hexagonal Al3Pd2Sc3Si [#189] was studied in HSE06 (remark: without LO-TO splitting), where its highest Γ-point phonon frequency equals 327 cm⁻¹.
monoclinic ordered MgSnSe1.5Te0.5 [#8] (-3% (100) biaxial strain) was studied in r²SCAN (remark: doubtful), where its relative permittivity εr (electronic contribution, averaged over directions) equals 15.19 and its mean long-wavelength refractive index equals 3.897.
Within LDA, monoclinic Pt3Se4Te2 [#12] (remark: doubtful: it includes the strain energy of another functional's geometry) is found to have a ΔEf of -0.37 eV per atom.
monoclinic NbW2S3Se3 [#8] was studied in r2SCAN+D3(BJ), where its ρ_calc equals 7.471 g/cc, its average distance from each atom to its closest neighbor equals 2.453 Å, its unit-cell parameter a equals 17.14 Å, its length of lattice vector b equals 3.298 Å, its unit-cell parameter c equals 6.548 Å and its conventional-cell β equals 107.5 °.
Within r²SCAN, monoclinic AcLi2BSeS3 [#8] is found to have a volume of 19.7 Å³/atom.
cubic V4WNb [#216] was studied in WC, where its density of states N(E) averaged over approximately EF ± 0.2 eV equals 0.536 states/eV per atom.
orthorhombic GaY [#63] was studied in MACE-MPA-0 (machine-learned potential), where its lowest zone-center optical phonon frequency (negative if imaginary) equals 81.65 cm⁻¹.
monoclinic Al2GaN2As [#4] was studied in r²SCAN, where its volume equals 13.8 Å³/atom.
Within r²SCAN, hexagonal Cu4Sc3Si2 [#189] is found to have a volume of 15.4 Å³/atom.
CdIn2SiO6 [R3] (on the lattice of ZnIn2SiO6) was studied in HSE06, where its calculated Eg equals 3.53 eV.
Within PBEsol, rhombohedral Al2B4N5P [#146] is found to have a K0 of 210 GPa.
Within HSE06, Mg2NiO3 [Immm] is found to have a magnetization M of 0.00 Bohr magnetons per atom.
Within r²SCAN, tetragonal ZnAgCdPt [#99] (same cell size and shape as PtAuAgZn) (remark: doubtful) is found to have an average Fermi velocity of 8.775 10⁵ m/s.
Within PBEsol, cubic AlNaCs2Br6 [#225] (remark: without LO-TO splitting) is found to have a highest Γ-point phonon frequency of 287 cm⁻¹.
Within PBEsol, CaCuZn2 [R3m] is found to have a K0 of 55 GPa.
cubic InPdCoSc [#216] was studied in r2SCAN+rVV10, where its ΔEf equals -0.58 eV per atom.
Within PBEsol, monoclinic Ta2MgO6 [#12] is found to have a ΔEf of -2.84 eV per atom.
D03 AlFe3 was studied in AM05 (remark: without LO-TO splitting), where its highest Γ-point phonon frequency equals 381 cm⁻¹.
Within vdW-DF3-opt2, cubic ordered MgTe0.25S0.75 [#215] is found to have a G_VRH of 16.98 GPa, an aggregate Young's modulus Y (VRH) of 45.77 GPa, an ω_max(Γ) of the simulation cell of 336.0 cm⁻¹, an E_mix (ref. MgTe and MgS, both F-43m) of 43.89 meV per atom, a Poisson's ratio νH in the Hill approximation of 0.348 and a longitudinal wave velocity of the polycrystalline aggregate of 5.245 km/s.
Within PBEsol, rhombohedral Tl2MgBaCl6 [#148] is found to have a calculated Eg of 4.04 eV.
orthorhombic Mo2NbZrN4 [#25] was studied in SCAN (remark: doubtful: it includes the strain energy of another functional's geometry), where its ΔEf equals -0.98 eV per atom.
Within HISS, tetragonal ordered Mg0.5Zn0.5S [#122] (uniaxially strained by +1% along [110]) is found to have a calculated Eg of 4.47 eV.
tetragonal NiPdNbTa [#99] was studied in r²SCAN, where its electrical resistivity at 300 K equals 19.4 μΩ cm.
Within GW (G₀W₀@PBEsol), rhombohedral TaSc2LiO6 [#146] (+1.5% (0001) biaxial strain) is found to have a calculated Eg of 6.24 eV.